Simulation summary

ordered GaSb0.25As0.75 [Amm2, #38] / DFT (r2SCAN) / energy of mixing ΔE_mix (reference states: GaAs and GaSb, both in space group P42/mnm) 26.25 meV atom⁻¹
RbBrCl2 [P63/mmc, #194], neutral bromine vacancy defect, 32-atom cell / BEEF-vdW / total magnetization of the cell 0.966 Bohr magnetons / largest local magnetic moment (spin contribution) 0.198 Bohr magnetons
WMoS3Se [Pmc21, #26], 2D slab, 1 layer / rVV10 (remark: doubtful) / ionization potential 6.01 eV
Y5Ir2Ga intermetallic [Fmmm, #69], substitutional zinc impurity at the gallium site, 1 in 4 / r²SCAN+SOC (remark: doubtful: it includes the strain energy of another functional's geometry) / energy of substitution 0.66 eV
copper tin antimonide (CuSnSb) [P3m1, #156], neutral antimony vacancy defect, 27-atom cell, from the pure elements / DFT (r2SCAN) / energy of formation 1.22 eV
Mg2Y2AgAu3 intermetallic [I4mm, #107] / DFT (LDA) (remark: doubtful: it includes the strain energy of another functional's geometry) / E_f -0.64 eV atom⁻¹
HP-bismuth oxide [P31c, #159], substitutional germanium impurity at the bismuth site (3-fold site), 1 in 16 / DFT (r2SCAN) / unit cell dimension a 7.796 Å / lattice parameter c 6.128 Å / avg. dopant–NN distance (3 neighbors) 1.801 Å / relative change in volume per atom 0.523 %
ordered Ba0.5Sr0.25Ca0.25(110) surface [F-43m, #216], 13.3 Å film / hybrid DFT (HSE06) (remark: doubtful) / DOS near E_F (about ±0.2 eV) 1.218 states/eV per atom
copper nickel zinc telluride (Cu2NiZnTe4) [I-42m, #121], substitutional chromium impurity at the copper site, 1 in 8 / hybrid DFT (HSE06) (remark: doubtful: the cells may be in different spin or electronic states, so their differences needn't come from the stated change) / total magnetization of the cell 8.71 Bohr magnetons
potassium lithium magnesium oxide (KLiMgO2) [C2/m, #12], neutral magnesium vacancy defect, 30-atom cell, from the pure elements / DFT (r2SCAN) / energy of formation 7.50 eV
NbRh2Al3 intermetallic [P4/mmm, #123], (110) surface plane, 4.2 Å film / MS-PBEl (remark: doubtful: the k-mesh, or the interpolation on it, may be too coarse) / work function Φ 4.37 eV
V7Sn [I4/mmm], (100) surface, 4.3 Å film / DFT (PBEsol) / γ_surf 2.26 J m-2